Simulation summary

r2SCAN+rVV10 gives the point defect Pt<sub>i</sub> in GeAsSe (Pnna) (remark: this charge state isn't settled) a r<sub>min</sub>(Pt–As), charge state q = +4 of 2.39 Å, a r<sub>min</sub>(Pt–As), charge state q = +2 of 2.39 Å, a r<sub>min</sub>(Pt–As), charge state q = +1 of 2.38 Å, a r<sub>min</sub>(Pt–As), charge state q = 0 of 2.34 Å, a r<sub>min</sub>(Pt–As), charge state q = -2 of 2.36 Å and a r<sub>min</sub>(Pt–Ge), charge state q = -4 of 2.40 Å.